Calculated properties

When MoO2 (space group C2/m) is calculated with BLYP (remark: doubtful: it includes the strain energy of another functional's geometry), the energy relative to the Pa-3 phase is -59.49 meV/atom.
When P (space group P42/mnm) is calculated with r2SCAN+D3(BJ), the energy relative to the Pa-3 phase is -331.8 meV/atom.
When carbon ditelluride (CTe2) (space group Cmce) is calculated with rSCAN (remark: doubtful: it includes the strain energy of another functional's geometry), the energy relative to the Pa-3 phase is -4.95 meV/atom.